[transition-state theory on r²SCAN+rVV10] amorphous Al2O3 with 7.2 OH per nm², reaction [C6H5S]* + Mo(CO)6 → [C6H5S]Mo(CO)5* + CO at a full inhibitor layer of benzenethiol (bound by PhSH + OH* → C6H5S* + H2O; 2.7 per nm²), 1.11 nm² cell, gas at 10 Pa (remark: not checked against measurements; from a constrained structure, not a true saddle; one patch of a glass that a learned potential made; the slab has a lower form; with estimated vibrations): Arrhenius activation energy of the reaction from the adsorbed state (250 °C) = 1.37 eV, log10 of the prefactor of the reaction from the adsorbed state in s⁻¹ (250 °C) = 12.3, log10 of the rate constant of the reaction from the adsorbed state in s⁻¹ (250 °C) = -0.9, log10 of the reverse rate constant in s⁻¹ (250 °C) = 5.7, log10 of the reaction probability per collision (250 °C) = -10.0
[transition-state theory on ωB97M-V//r²SCAN+rVV10] dehydrated a-SiO2 (1.4 free OH nm⁻², strained and exposed Si), reaction O-H* + GeCl4 → O-GeCl3* + HCl, 1.45 nm² cell, gas at 10 Pa (remark: r2SCAN+rVV10 missed its lab check on sticking probabilities; one patch of a glass that a learned potential made; the slab has a lower form): Arrhenius activation energy of the reaction from the adsorbed state (250 °C) = 1.15 eV, log10 of the rate constant of the reaction from the adsorbed state in s⁻¹ (250 °C) = 0.4, log10 of the reverse rate constant in s⁻¹ (250 °C) = 1.5, log10 of the reaction probability per collision (250 °C) = -10.6
[transition-state theory on rev-vdW-DF2//r²SCAN+rVV10] bare W(110) surface, reaction HfCl4 → HfCl3* + Cl* at a full inhibitor layer of p-toluidine (bound by toluidine → C7H8N* + ½ H2; 2.0 per nm²), 1.48 nm² cell, gas at 10 Pa (remark: not checked against measurements; an unconfirmed saddle; with estimated vibrations): Arrhenius activation energy of the reaction from the adsorbed state (250 °C) = 1.11 eV, log10 of the rate constant of the reaction from the adsorbed state in s⁻¹ (250 °C) = 2.4, log10 of the reverse rate constant in s⁻¹ (250 °C) = 7.8, log10 of the forward rate per site in s⁻¹, ignoring the reverse reaction (250 °C) = -1.3
[transition-state theory on rev-vdW-DF2//r²SCAN+rVV10] a-Si3N4 with 4.3 NH2/nm² and 4.3 NH/nm², reaction Mo(PhEt)2 → Mo(PhEt)* + PhEt (Mo(PhEt)2 = bis(ethylbenzene)molybdenum), 1.16 nm² cell, gas at 10 Pa (remark: this method missed its lab check on sticking probabilities; a lower path may exist; an upper limit; crowded by its periodic images; from a constrained structure, not a true saddle; its edge-sharing tetrahedra may be unusually reactive; one patch of a glass that a learned potential made; the slab has a lower form; with estimated vibrations): Arrhenius activation energy of the reaction from the adsorbed state (250 °C) = 1.83 eV, log10 of the rate constant of the reaction from the adsorbed state in s⁻¹ (250 °C) = -6.5
[transition-state theory on optB88-vdW//r²SCAN+rVV10] a-HfO2 (6.7 OH/nm²), reaction [C4H10O3P]* + Ru(tmm)(CO)3 → [C4H10O3P]Ru(tmm)(CO)2* + CO (Ru(tmm)(CO)3 = tricarbonyl(trimethylenemethane)ruthenium) at a full inhibitor layer of butylphosphonic acid (bound by BuPO3H2 + OH* → PC4H10O3* + H2O; 3.3 per nm²), less one molecule per cell,, 1.19 nm² cell, gas at 10 Pa (remark: not checked against measurements; an unconfirmed saddle; one patch of a glass that a learned potential made; with estimated vibrations): Arrhenius activation energy of the reaction from the adsorbed state (250 °C) = 1.83 eV, log10 of the rate constant of the reaction from the adsorbed state in s⁻¹ (250 °C) = -4.4, log10 of the reverse rate constant in s⁻¹ (250 °C) = 9.4, log10 of the reaction probability per collision (250 °C) = -12.4
[transition-state theory on r²SCAN+rVV10] bare TiN(100), reaction butanal → C4H7O* + H* (by C-H scission, on the surface's metal atoms), 1.16 nm² cell, gas at 10 Pa (remark: this method missed its lab check on sticking probabilities): Arrhenius activation energy of the reaction from the adsorbed state (250 °C) = 1.01 eV, log10 of the prefactor of the reaction from the adsorbed state in s⁻¹ (250 °C) = 13.5, log10 of the rate constant of the reaction from the adsorbed state in s⁻¹ (250 °C) = 3.7, log10 of the reverse rate constant in s⁻¹ (250 °C) = 3.8, log10 of the reaction probability per collision (250 °C) = -0.4
[transition-state theory on r²SCAN+rVV10] bare Ru(0001) surface, reaction Hf(NMe2)4 → C8H23HfN4* + H* (by C-H scission; Hf(NMe2)4 = tetrakis(dimethylamido)hafnium) at a full inhibitor layer of butanoic acid (bound by nPrCOOH → C4H7O2* + ½ H2; 6.3 per nm²), 1.57 nm² cell, gas at 10 Pa (remark: not checked against measurements; from a constrained structure, not a true saddle; the inhibitors move aside, over an unknown barrier; with estimated vibrations): Arrhenius activation energy of the reaction from the adsorbed state (250 °C) = 7.05 eV, log10 of the prefactor of the reaction from the adsorbed state in s⁻¹ (250 °C) = 8.6, log10 of the rate constant of the reaction from the adsorbed state in s⁻¹ (250 °C) = -59.3, log10 of the reaction probability per collision (250 °C) = -74.0